DFT results

Sn2Ba3 (space group P4/mbm), temperature: 300
functional: hybrid DFT (HSE06)
proportion of heat-carrying phonon scattering due to 4-phonon interactions at 300 K (Peierls-Boltzmann equation, HSE06 hybrid functional): 11.7 %
Λ50 at 300 K (phonon BTE, HSE06): 11.3 nm

SnHgCu2Te3Se (space group Cm), temperature: 300
functional: hybrid DFT (HSE06)
proportion of heat-carrying phonon scattering due to 4-phonon interactions at 300 K (Peierls-Boltzmann equation, HSE06 hybrid functional): 18.5 %
Λ50 at 300 K (phonon BTE, HSE06): 121.9 nm

CuGd3O6 (space group P-1), temperature: 300
functional: hybrid DFT (HSE06)
proportion of heat-carrying phonon scattering due to 4-phonon interactions at 300 K (Peierls-Boltzmann equation, HSE06 hybrid functional): 14.3 %
Λ50 at 300 K (phonon BTE, HSE06): 23.3 nm

spinel Fe2MnO4 (space group Fd-3m), temperature: 300
functional: hybrid DFT (HSE06)
proportion of heat-carrying phonon scattering due to 4-phonon interactions at 300 K (Peierls-Boltzmann equation, HSE06 hybrid functional): 5.0 %
Λ50 at 300 K (phonon BTE, HSE06): 100.5 nm

ZnHg2Se3 (space group Imm2), temperature: 300
functional: hybrid DFT (HSE06)
proportion of heat-carrying phonon scattering due to 4-phonon interactions at 300 K (Peierls-Boltzmann equation, HSE06 hybrid functional): 31.0 %
Λ50 at 300 K (phonon BTE, HSE06): 53.3 nm

Mn3(AsO4)2 (space group I-4), temperature: 300
functional: hybrid DFT (HSE06)
proportion of heat-carrying phonon scattering due to 4-phonon interactions at 300 K (Peierls-Boltzmann equation, HSE06 hybrid functional): 17.7 %
Λ50 at 300 K (phonon BTE, HSE06): 10.2 nm

InHg2AgSe4 (space group I-42m), temperature: 300
functional: hybrid DFT (HSE06)
proportion of heat-carrying phonon scattering due to 4-phonon interactions at 300 K (Peierls-Boltzmann equation, HSE06 hybrid functional): 40.3 %
Λ50 at 300 K (phonon BTE, HSE06): 35.3 nm

GdKS2 (space group R-3m), temperature: 300
functional: hybrid DFT (HSE06)
proportion of heat-carrying phonon scattering due to 4-phonon interactions at 300 K (Peierls-Boltzmann equation, HSE06 hybrid functional): 7.7 %
Λ50 at 300 K (phonon BTE, HSE06): 20.9 nm